{"formula": "Hf3Ti2Ge3", "sg": "#193", "xc": "DFT-HSE06", "density of states within about 0.4 eV of the Fermi level [states/eV per atom]": 0.378}
{"formula": "ordered GeS0.375Se0.625", "sg": "#1", "case": "neutral S monovacancy (site 1 of 2), cell size N_atoms = 32", "xc": "PBE0", "calculated widest gap near the Fermi level [eV]": 1.392, "calculated gap between filled and empty levels [eV]": 1.392}
{"formula": "ordered In2Se0.5S0.5", "sg": "#6", "xc": "PET-MAD-S 1.6 (machine-learned potential)", "volume [Å³ per atom]": 25.9}
{"formula": "MgV2O4", "sg": "#141", "case": "Ca at the Mg position, 1 in every 4 substituted", "xc": "DFT-HSE06", "remark": "not the ground state; doubtful: it includes the strain energy of another functional's geometry", "substitution energy [eV]": -0.20}
{"formula": "Ti2WAl (110)", "sg": "#123", "case": "6.8 Å thick layer", "xc": "DFT-HSE06", "remark": "doubtful: it includes the strain energy of another functional's geometry", "surface energy [J/m²]": 2.57}
{"formula": "Ca2Ir2GaSi", "sg": "#99", "xc": "r2SCAN-L", "density of states within about 0.4 eV of the Fermi level [states/eV per atom]": 0.407}
{"formula": "Rh3NiZn4", "sg": "#123", "case": "Au at the Rh position (8-fold site), 1 in every 12 substituted", "xc": "BLYP", "remark": "doubtful: it includes the strain energy of another functional's geometry", "substitution energy [eV]": 0.04}
{"formula": "Ta4Al2CN", "sg": "#164", "case": "P at the N position, 1 in every 4 substituted", "xc": "DFT-r2SCAN", "lattice constant a [Å]": 3.056, "lattice constant c [Å]": 14.25, "mean distance from the doped site to its 6 nearest neighbours [Å]": 2.348, "change in volume per atom [%]": 2.949}
{"formula": "ordered GaTe0.5S0.5", "sg": "#10", "xc": "r2SCAN+D3(BJ)", "hole mass (harmonic mean over directions) [m_e]": 0.301}
{"formula": "NiZrGeAs", "sg": "#129", "case": "Al at the Ni position, 1 in every 8 substituted", "xc": "DFT-r2SCAN", "substitution energy [eV]": -0.12}
{"formula": "RbNaMgCdBi2", "sg": "Pmm2", "xc": "DFT-PBEsol", "elastic Debye temperature [K]": 131.3}
{"formula": "hollandite-type KCr4O8", "case": "neutral N at an interstitial site, 26-atom supercell, referenced to the pure elements", "xc": "DFT-HSE06", "remark": "doubtful: it includes the strain energy of another functional's geometry", "formation energy [eV]": 4.10}
{"formula": "WRh3", "sg": "#194", "case": "Ti at the W position, 1 in every 6 substituted", "xc": "PET-OMat-S (machine-learned potential)", "substitution energy [eV]": -1.50}
{"formula": "Ag2CuIn", "sg": "#12", "xc": "DFT-r2SCAN", "density of states within about 0.4 eV of the Fermi level [states/eV per atom]": 0.286}
{"formula": "MgSc2Fe", "sg": "#123", "xc": "r2SCAN+rVV10", "calculated band gap [eV]": 0.00}
{"formula": "MgYAu2Zn2 (11-20)", "sg": "#164", "case": "8.9 Å thick layer", "xc": "DFT (LDA)", "work function [eV]": 3.79}